DFT results

With PBEsol, we obtain for the band of the bend of SiH bonded to three Si (4 modes per cell) beside the reacting site before the step SiHCl3(g) → SiHCl2* + Cl* (at two neighbouring top atoms (bare Si and bare Si)) on (111)-oriented silicon with hydrogen surface termination outside the reaction site (1.2 nm² surface cell) (remark: not checked against measurements) an infrared intensity (per cell, field normal to the surface) of 0.0 km/mol.